RPBE//rev-vdW-DF2 predicts that the reaction of adsorbed Si2H6 with adsorbed F to give adsorbed SiH3SiH2 and adsorbed HF on Ru(0001) pre-covered with 11.8 F atoms per nm² (lateral cell area: 1.02 nm²) (remark: it may split as it lands; only an estimate, as no saddle converged) has an activation barrier from reactants adsorbed at infinite separation of 1.18 eV. PBEsol ΔSCF on r2SCAN+rVV10 geometries predicts that a B atom (in BH3; bonded to 3 H, and to 2 Si of the surface) of reacted BH3 (inserted into a surface Si-Si bond) on chlorine-passivated Si(100)-2×1 surface with a single Cl on every dimer atom (coverage = 0.85/nm2) (remark: its lab check passed, but had no case like this; other products may be lower) has a B 1s binding energy (referenced to the vacuum level of the adsorbate-free surface, calibrated to one measured line) of 193.97 eV. ωB97M-V//ωB97X-D3(BJ) predicts that the gas-phase dissociation FeCpMe(CO)2⁻ → FeCpMe(CO)⁻ + CO (remark: not checked against measurements; the double hybrid and the other functionals disagree) has a D(0 K) of 0.37 eV. HSE06-D3(BJ)//r2SCAN+rVV10 gives the reaction GaCl3(g) → GaCl2* + Cl* (dissociative adsorption; GaCl2 goes to the Al atom and Cl to the N atom) at two bonded surface atoms (bare Al and bare N) on bare (11-20) face of AlN (lateral cell size 1.07 nm²) (remark: r2SCAN+rVV10 missed its lab check on barriers) an energy barrier relative to the adsorbed reactants of 3.20 eV and a ΔETS (vs. separated reactants) of -0.57 eV. r2SCAN+rVV10 gives the etch step (*GeH)(*Si)2SiH + H(g) → (*GeH)(*Si)SiH2 + *Si• (H• breaking the Si-Si back bond) on dimerized Si0.5Ge0.5(100)-(2×1) with all dimer atoms singly capped by hydrogen (at a site with one Si that starts bonded to H at 1.49, Si at 2.35, Si at 2.36 and Ge at 2.46 Å, whose 2.36 Å bond breaks, 1.22 nm² cell) (remark: one random arrangement of the alloy) a μ⊥(products adsorbed) − μ⊥(initial surface) per cell, positive toward the vacuum of -0.03 e Å. r2SCAN on HSE06 geometries gives Ga(Si)-C(i) in 4H-SiC (P63mc, #186) (4H, Si(k) site, q = 0, S = 1/2, approx. Cs symmetry) an integrated spin density summed over all C sites of 0.77 electrons, an integrated spin density summed over all Ga sites of 0.00 electrons and an integrated spin density summed over all Si sites of 0.23 electrons. binary-encounter-Bethe (BEB) theory on G0W0 levels//ωB97X-D3(BJ) predicts that gaseous Si(NMe2)3(OEt) (name: tris(dimethylamino)(ethoxy)silane) (remark: not checked against measurements) has a Maxwellian electron-impact ionization rate coefficient at Te = 2 eV of 1.1e-15 m³/s, a Maxwellian electron-impact ionization rate coefficient at Te = 3 eV of 8e-15 m³/s, a Maxwellian electron-impact ionization rate coefficient at Te = 5 eV of 4.9e-14 m³/s and a Maxwellian electron-impact ionization rate coefficient at Te = 10 eV of 2.5e-13 m³/s. DD-PBE0 on HSE06 geometries gives Zn on Ga's site next to a vacancy of Ga in wurtzite GaN (P63mc) (charge -1, spin 3/2, about C1 symmetry, nucleus: Ga with 4 N at 1.93 to 1.95 Å, 3.86 Å from the atom with the most spin) a nuclear quadrupole coupling constant (NQCC) of gallium-69 of 10.7 MHz and a Voronoi spin population of the atom of -0.003 electrons.